First-principles data

crystal, symmetry, method, result
trigonal Sn₂Zr₃HfC₂, "P3m1, no. 156", r2SCAN meta-GGA, orbital-resolved DOS at E_F for Hf 5d (eV⁻¹ per Hf atom) 0.48; orbital-resolved DOS at E_F for Zr 4d (eV⁻¹ per Zr atom) 0.60; orbital-resolved DOS at E_F for Sn 5s (eV⁻¹ per Sn atom) 0.022; orbital-resolved DOS at E_F for Sn 5p (eV⁻¹ per Sn atom) 0.23; orbital-resolved DOS at E_F for C 2p (eV⁻¹ per C atom) 0.061
Sc2Pt3Ge2, Pbam, r2SCAN meta-GGA, elastic stiffness C11 237 GPa; elastic stiffness C12 116 GPa; elastic stiffness C13 122 GPa; elastic stiffness C22 298 GPa; elastic stiffness C23 108 GPa; elastic stiffness C33 261 GPa